First-principles data

Crystal & Functional & Remark & Distance to the nearest Al atom (at its lowest site) [Å] & Height above the clean surface's outermost atom (at its lowest site) [Å] & Magnitude of its Hirshfeld spin moment (at its lowest site) [μB] \\
\hline
a single Ti adatom on Al(100) & r²SCAN+rVV10 & functionals disagree on its spin & 2.70 & 1.72 & 1.86 \\